{"formula": "Sc3Mg3Co", "sg": "No. 227", "xc": "DFT (r2SCAN)", "magnitude of CQ(Co) [MHz]": 1.63, "frequency of the uppermost Co NQR line [MHz]": 0.350}
{"formula": "Ni4CuSb", "sg": "No. 12", "xc": "DFT (r2SCAN)", "magnitude of CQ(Sb) [MHz]": 96.6, "frequency of the uppermost Sb NQR line [MHz]": 27.9}
{"formula": "Ca2Ru3Ir2B4", "sg": "No. 69", "xc": "DFT (r2SCAN)", "magnitude of CQ(B) [MHz]": 1.02, "frequency of the uppermost B NQR line [MHz]": 0.514}
{"formula": "BiTi2Se6", "sg": "No. 12", "xc": "r2SCAN+rVV10", "magnitude of CQ(Bi) [MHz]": 147, "frequency of the uppermost Bi NQR line [MHz]": 23.9}
{"formula": "C13H21NO4S", "sg": "No. 5", "xc": "r2SCAN+rVV10", "magnitude of CQ(S) [MHz]": 6.04, "frequency of the uppermost S NQR line [MHz]": 3.22}
{"formula": "BiGaRuO6", "sg": "No. 102", "xc": "DFT (r2SCAN)", "magnitude of CQ(Ga) [MHz]": 13.1, "frequency of the uppermost Ga NQR line [MHz]": 6.55, "principal EFG component Vzz at the Ru site [×10²¹ V/m²]": 13.1, "EFG asymmetry (Ru)": 0.05, "magnitude of CQ(Ru) [MHz]": 145, "frequency of the uppermost Ru NQR line [MHz]": 43.6}
{"formula": "CaVSi4O10", "sg": "No. 130", "xc": "r2SCAN+U", "magnitude of CQ(V) [MHz]": 17.4, "frequency of the uppermost V NQR line [MHz]": 3.51, "principal EFG component Vzz at the Si site [×10²¹ V/m²]": -3.33, "EFG asymmetry (Si)": 0.27}
{"formula": "Zr2Ru3In", "sg": "No. 123", "xc": "DFT (r2SCAN)", "magnitude of CQ(In) [MHz]": 102, "frequency of the uppermost In NQR line [MHz]": 17.0}